{"formula": "HgIn (11-20)", "sg": "R-3m, rhombohedral", "case": "11.1-Å-thick slab", "xc": "PBE+D3", "remark": "doubtful: it includes the strain energy of another functional's geometry", "E_surf [J m⁻²]": 0.5}
{"formula": "PtNiGe2 (100)", "sg": "Pmn21, orthorhombic", "case": "7.2-Å-thick slab", "xc": "rev-vdW-DF2", "remark": "doubtful: it includes the strain energy of another functional's geometry", "E_surf [J m⁻²]": 1.5}